PET-MAD-S 1.6 (machine-learned potential) predicts that a Br-on-Se substitution (Br_Se) in tetragonal ordered Cd0.5Hg0.5Se in I-42d, tetragonal (1 of 16 replaced) has a substitution energy of -0.51 eV. SOGGA gives a neutral vacant Ge site (Va_Ge) (next to 1 C) in monoclinic CGe3Sn2 in Cm, monoclinic (30-atom supercell, elemental reference states) (remark: doubtful: it includes the strain energy of another functional's geometry) a formation energy of 0.55 eV. r2SCAN gives hexagonal AsC2InV4 in P-6m2, hexagonal a lattice constant a of 3.056 Å, a lattice constant c of 12.38 Å, a density of 6.924 g/cm³, a mean distance to the nearest neighbour of 2.210 Å and a shortest distance between two atoms of 2.026 Å. LDA predicts that the (110) surface of Co2Pd3Ni4 in C2/m (10.2 Å film) has a density of states within about 0.2 eV of the Fermi level of 1.387 states/eV per atom, a spin polarisation near the Fermi level of -78.13 % and a largest spin moment on one atom of 1.994 μB. vdW-DF-cx gives a neutral Au-on-Ir antisite in Sr2IrAuIn4 in Amm2 (32-atom cell, from the pure elements) (remark: doubtful: it includes the strain energy of another functional's geometry) a formation energy of -0.73 eV. WC predicts that the (100) face of tetragonal BaGe3Rh in I4mm, tetragonal (film thickness 11.3 Å) has a work function of 3.59 eV. HSE12s predicts that SrCaAuSi3 in Fmmm has a density of states within about 0.4 eV of the Fermi level of 0.151 states/eV per atom. BEEF-vdW predicts that a neutral vacant Al site (Va_Al) (next to 10 Al and 4 Cr) in orthorhombic Al2Cr in Cmcm, orthorhombic (48-site supercell, μ_Cr at the Cr-rich limit) (remark: doubtful: it includes the strain energy of another functional's geometry) has a formation energy of 1.03 eV.